| crystal | system | theory | remark | result |
|---|---|---|---|---|
| sphalerite-type ZnS(110) with one H$_2$S for each top-layer Zn, one third of them dissociated into SH and H | surface Zn atom (bonded to 3 S, and to N of the adsorbate; 2.0 Å below the adsorbate-free surface's top heavy atom) beside reacted aniline (bonded to the surface, from which H2S came loose), coverage 0.82 × 10¹⁴ cm⁻² | r2SCAN ΔSCF on r2SCAN+rVV10 geometries | its lab check passed, but had no case like this; the surface is metastable, as it has a lower form; other products may be lower | ΔBE(Zn 2p3/2) vs. the substrate peak 0.18 eV; Zn 2p3/2 XPS shift due to initial-state effects, measured from the substrate's own peak -0.03 eV; Zn 2p3/2 final-state shift vs. the substrate line 0.21 eV |
| hydroxylated (0001) slab of wurtzite ZnO (bridging OH: 5.6 nm⁻²) | surface Zn atom (bonded to 4 O; 1.3 Å below the adsorbate-free surface's top heavy atom) beside intact adsorbed H2S, coverage 0.92 × 10¹⁴ cm⁻² | HSE06 ΔSCF on r2SCAN+rVV10 geometries | its lab check passed, but had no case like this; the slab has an unscreened polarization field; the slab's own field lowers the top's lines by roughly 0.2 eV against the substrate's; at best metastable, as a reacted form is lower; a bond of the surface opens | ΔBE(Zn 2p3/2) vs. the substrate peak 0.74 eV |